indium bismuthide (No. 129), Al_In defect, 1-in-16 replacement by HSE (remark: doubtful: it includes the strain energy of another functional's geometry) -> energy of substitution 0.32 eV
Mg3NbCo8 (No. 156), Cu_Mg defect (next to 12 Co, 3 Mg and 1 Nb), 1-in-9 replacement by r2SCAN+rVV10 (remark: doubtful: it includes the strain energy of another functional's geometry) -> energy of substitution 0.47 eV
Ca2Ag5Zn5 (Pmmm), Sr substituting for Ca (next to 10 Ag and 8 Zn), 1 in 4 by GGA-PBEsol -> energy of substitution 0.07 eV
Hg2Zn4S5Se (No. 156), In_Hg defect (site 1 of 2), 1-in-6 replacement by HSE (remark: doubtful) -> energy of substitution 0.20 eV
Sr2CaAu2 (No. 127), Ta_Ca defect, 1-in-6 replacement by LDA (remark: doubtful: it includes the strain energy of another functional's geometry) -> energy of substitution 3.59 eV
Pt2CuAl (No. 123), In_Pt defect, 1-in-16 replacement by HSE -> energy of substitution 1.71 eV
Zr2PdAl3 (R-3m), Nb substituting for Zr, 1 in 8 by r²SCAN -> energy of substitution 0.50 eV
AuAg2GeSe4 (No. 82), Li_Ag defect (site 2 of 2), 1-in-8 replacement by r²SCAN -> energy of substitution -1.89 eV
cadmium sulfide (No. 8), Hg_Cd defect (site 6 of 6), 1-in-18 replacement by PET-MAD-S 1.6 (machine-learned potential) -> energy of substitution 1.22 eV
Ag2CuSnS4 (No. 82), In_Sn defect, 1-in-4 replacement by HSE -> energy of substitution 0.53 eV
Ca3Ni7B2 (No. 12), Ag_Ni defect (12-fold site), 1-in-21 replacement by MACE-MPA-0 (machine-learned potential) -> energy of substitution 1.06 eV
WO3 (Pm-3m), Cu substituting for W, 1 in 8 by MS-B86bl (remark: doubtful: it includes the strain energy of another functional's geometry) -> energy of substitution 11.32 eV